DFT results

Crystal & Symmetry & Case & Theory & Remark & Result \\
\hline
Sc3As2Se & P-3m1 & - & GGA-PBEsol & - & optical reflectance for 589 nm light 35.70 %; n(589 nm) 3.277; k (589 nm) 1.447; n(193 nm) 1.862; k (193 nm) 2.000 \\
Zn2SSe & Pmn2_1 & - & GGA-PBEsol & - & energy difference ΔE with respect to the Pm ordered configuration -2.016 meV atom⁻¹ \\
Ru4Rh2NiAl7 & C2/m & at p = 3 GPa & r²SCAN & - & a-axis length 12.51 angstrom; unit-cell edge length b 4.171 angstrom; lattice parameter c 8.843 angstrom; density 7.934 g cm⁻³; average nearest-neighbor distance 2.528 angstrom; shortest Ru–neighbor distance in the first coordination shell 2.518 angstrom \\
SnTiPtSe6 & P-31c & - & PET-OMat-S (machine-learned potential) & doubtful: it includes the strain energy of another functional's geometry & formation energy per atom -0.56 eV per atom \\
Ta2Pt2AlIn & P-4m2 & - & GGA-PBEsol & - & calculated E_g (direct) 0.740 eV \\
Fe2P2N3Br3 & P1 & - & rVV10 & - & a-axis length 5.457 angstrom; unit-cell edge length b 5.457 angstrom; lattice parameter c 8.306 angstrom; density 3.695 g cm⁻³; average nearest-neighbor distance 1.952 angstrom \\
B19 TiPt & - & uniaxially strained by +4.5% along [010] & SG4 & - & optical reflectance for 589 nm light 49.92 %; n(589 nm) 3.380; k (589 nm) 2.795; n(193 nm) 1.421; k (193 nm) 2.500 \\
A15 V3Au & - & uniaxially strained by +1% along [001], zero transverse strain & r²SCAN & - & DOS within ~0.2 eV of E_F 1.603 states/eV per atom; E(ε) − E(0) 1.561 meV atom⁻¹; longitudinal stress in uniaxial tension (+) or compression (−) 3.777 GPa \\
Cu2InGa4 & C2/m & +3% biaxial strain in the (100) plane & GGA-PBEsol & - & volume 17.5 Å3/atom \\
InPb2 & I4/mmm & - & vdW-DF3-opt1 & - & DOS within ~0.2 eV of E_F 0.513 states/eV per atom \\
Pb5S2SeTe2 & I4mm & (110) plane strained biaxially by +0.8% & r²SCAN & - & CBM effective mass 1.15 m_e \\
C13H9NSe & P212121 & at 1 GPa & rVV10 & - & calculated E_g (direct) 2.208 eV \\
Sn2Cd6S7Se & P3m1 & - & TASK & - & harmonic mean of the directional hole effective masses 0.526 m_e \\
V4CrMn3 & P4/mmm & - & GGA-PBEsol & - & volume 11.6 Å3/atom \\
Pb2FeTaO6 & P4/mmm & - & MS2 & not the ground state; doubtful: the run may have ended in a false, metastable or unconverged electronic or spin state & volume 12.3 Å3/atom \\
CaLu3Se4 & Cmmm & - & r²SCAN & - & DOS within ~0.2 eV of E_F 0.407 states/eV per atom; isotropic shear modulus μ (Hill approximation) 43.33 GPa; Hill-averaged Young's modulus 110.4 GPa; VRH Poisson's ratio 0.273; polycrystalline longitudinal sound velocity 4.160 km/s; transverse elastic wave velocity in the polycrystal 2.323 km/s \\